Simulation summary

compound  case  functional  remark  result
an antiparallel bilayer of GaSe-type AlS on GaS in AbbA BaaB stacking  sites lettered from the bottom, anions in capitals, strained to a common lattice  r2SCAN+rVV10  not checked against measurements  VBM energy at 0.20 of the way from Γ to K, with the vacuum level above the slab set to zero -6.210 eV; wavefunction weight on layer 1 from the bottom at the valence band edge E$_{v}$ 53 %; wavefunction weight on layer 2 from the bottom at the valence band edge E$_{v}$ 47 %; vacuum-aligned CBM at M (top-side vacuum reference) -4.064 eV; share of the CBM partial charge density in layer 1 from the bottom 11 %; share of the CBM partial charge density in layer 2 from the bottom 89 %
an α-In2Se3-type monolayer of Ga2SeTe2 (Se-Ga-Te-Ga-Te from the bottom)  relaxed from a polar start, fourfold metal below and sixfold above  DFT-LDA  not checked against measurements; rough, as the gap is nearly or fully closed; another form is lower than the polar one  absolute VBM position (referenced to the vacuum above) -4.911 eV; conduction band minimum relative to the top vacuum level -5.151 eV
PtSe$_{2}$/In$_{2}$Te$_{3}$ heterobilayer with polar α-In$_{2}$Se$_{3}$-type In$_{2}$Te$_{3}$  2×2 on √3×√3 R30°, polar layer lattice-matched by strain and polarized away from PtSe$_{2}$, contact on its octahedral side  rev-vdW-DF2 with spin-orbit coupling  not checked against measurements  valence band maximum relative to the vacuum above, at Γ in the supercell's folded zone -5.489 eV; wavefunction weight on layer 1 from the bottom at the valence band edge E$_{v}$ 99 %; wavefunction weight on layer 2 from the bottom at the valence band edge E$_{v}$ 1 %; conduction band minimum relative to the vacuum above (at 0.13 of the way from M to K in the supercell's folded zone) -5.107 eV; share of the CBM partial charge density in layer 1 from the bottom 88 %; share of the CBM partial charge density in layer 2 from the bottom 12 %
parallel heterobilayer of MgBr$_{2}$ on HfSe$_{2}$ with AbC AbC stacking  sites labeled bottom to top, uppercase for anions and lowercase for cations, strained to the same lattice parameter  rev-vdW-DF2  not checked against measurements  absolute VBM position (referenced to the vacuum above) -5.634 eV; conduction band minimum relative to the top vacuum level -5.021 eV
bilayer of PtSSe (Se-Pt-S from the bottom) on H-MoTe2 in AbA BaC stacking  sites labeled bottom to top, uppercase for anions and lowercase for cations, strained to the same lattice parameter  rev-vdW-DF2  not checked against measurements  absolute VBM position (referenced to the vacuum above) -6.024 eV; conduction band minimum relative to the top vacuum level -5.124 eV
boron phosphide stacked AbA Ba on MoSSe whose S, Mo and Se planes run from the bottom up  sites labeled bottom to top, uppercase for anions and lowercase for cations, strained to the same lattice parameter  rev-vdW-DF2  not checked against measurements  absolute VBM position (referenced to the vacuum above) -5.350 eV; conduction band minimum relative to the top vacuum level -4.394 eV
an SnS-type monolayer of SiGeSeTe (Si and Te above, Ge and Se below)  relaxed from a polar start  PBEsol with spin-orbit coupling  not checked against measurements; another form is lower than the polar one  minus the ionization energy referenced to the upper vacuum level, with the VBM 0.75 of the way from Γ toward X -3.832 eV; conduction band minimum relative to the vacuum above (at 0.15 of the way from X to S) -3.621 eV
bilayer of H-WSTe (Te-W-S from the bottom) on H-WSTe (S-W-Te from the bottom) in AbA CbC stacking  registry given bottom first, anions in caps  rev-vdW-DF2 with spin-orbit coupling  not checked against measurements  VBM at Γ relative to the vacuum level above -5.892 eV; wavefunction weight on layer 1 from the bottom at the valence band edge E$_{v}$ 50 %; wavefunction weight on layer 2 from the bottom at the valence band edge E$_{v}$ 50 %; energy of the conduction band bottom at 0.59 of the Γ-to-K line with the top-side vacuum level set to zero -4.841 eV; share of the CBM partial charge density in layer 1 from the bottom 50 %; share of the CBM partial charge density in layer 2 from the bottom 50 %